Simulation summary

* bond-breaking step MoO2Cl2* → MoO2Cl* + Cl* on silicon-precovered molybdenum (321), 5.4 Si nm⁻², 1.11 nm² surface supercell: harmonic transition-state theory on rev-vdW-DF2 (remark: this method missed its lab check on clean surfaces' barriers; it may split as it lands; the barrier may be too high, as the path starts above the reactants' lowest state; may be too fast, as any rise to the separated fragments isn't counted) log10(k1/s⁻¹), forward step, T = 200 °C 7.2, log10(k1/s⁻¹), forward step, T = 300 °C 8.3, log10(k1/s⁻¹), forward step, T = 400 °C 9.0
* SrO:Mg (rock salt, 2 Mg_Sr in 16 f.u.), solid solution modeled by a single SQS, zero applied stress, Cm space group, a ≤ b ≤ c in pseudocubic notation: PBEsol on r2SCAN+rVV10 geometries (remark: this method missed its lab check) optical relative permittivity parallel to a 3.86, high-frequency dielectric constant along b 3.85, optical dielectric constant along the c axis 3.85
* fluorinated rutile SnO2(110) surface with F coverage of 9.3 nm⁻², ligand transfer F* + AlCl(CH3)2 → Cl* + AlF(CH3)2, which hands Cl to a top Sn atom (originally bonded to 5 O and 1 F), surface unit cell of 1.29 nm²: r2SCAN+rVV10 (remark: not checked against measurements; other bonds change too; sensitive to the slab's thickness) E_rxn, isolated reactants to isolated products -0.44 eV
* transition state for F diffusion into Al-terminated RuAl(100), F loading 5.6 atoms/nm² (4 per cell), one atom—the most weakly bound—between its preferred sites ≤ 2.15 Å and 2.15–4.3 Å deep, rest of the layer on the surface: rev-vdW-DF2 (remark: the saddle leads to a state with another adatom moved) maximum displacement of a substrate atom due to all F atoms in the supercell 0.57 Å, substrate distortion energy E_dist per cell from all fluorine atoms combined 2.70 eV